{"formula": "WF6 adsorbed on AlN(0001), with NH2 on three in four of the top Al atoms and NH3 on the rest", "case": "coverage 1.00 per nm², intact", "xc": "r²SCAN+rVV10", "remark": "the gap nearly closes, so it's sensitive to the cell and method; the slab has an unscreened polarization field", "shortest nonbonded distance from adsorbate W to surface N [Å]": 3.80, "largest change in W-F bond length on adsorption [Å]": 0.008}
{"formula": "HfO2/nitrided SiO2 on Si(001)", "case": "Si atom (bonded to 3 Si at 2.38 to 2.40 Å; 0.0 Å from the defect's centre; 0.2 Å into the Si from the Si/SiO2 interface at the channel's lower face) at a Si dangling bond (backed by three Si) (charge -1; 0.2 Å into the Si from the Si/SiO2 interface at the channel's lower face) in a stack", "xc": "PBEsol ΔSCF on HSE06 geometries", "remark": "atoms' shifts narrowly missed their lab check; one small model of the interface; the frozen core made Si's shifts 12% too large in test molecules", "core-level Si 2p binding-energy shift (relative to the mean line inside the Si without the defect) [eV]": -1.08, "initial-state part of the Si 2p shift (relative to the mean line inside the Si without the defect) [eV]": -1.03, "final-state (screening) part of the Si 2p shift (relative to the mean line inside the Si without the defect) [eV]": -0.05}
{"formula": "a-InGaO (In:Ga = 1:5)", "case": "O atom (bonded to 3 Ga; 2.71 Å from the defect) at interstitial H (charge -1; as H on metal; nearest metals Ga at 1.6 Å, Ga at 2.6 Å, Ga at 3.1 Å, Ga at 3.2 Å and Ga at 3.3 Å)", "xc": "HSE06 on r²SCAN geometries", "remark": "such values missed their lab check; a learned potential made the glass; usually not the lowest form at this charge", "quadrupole coupling C_Q of ¹⁷O [MHz]": 4.19}
{"formula": "MeCHO adsorbed on Si(100)-(2×1), with one Cl on each dimer atom", "case": "coverage 0.85 per nm², reacted: its O on 1 Si, 1 of its C on 1 Si, inserted into a surface bond, and in the surface 1 Si-Si bond opened", "xc": "r²SCAN+rVV10", "remark": "not checked against measurements; other products may be lower", "reactive adsorption energy from the gas (negative if exothermic) [eV]": -1.10}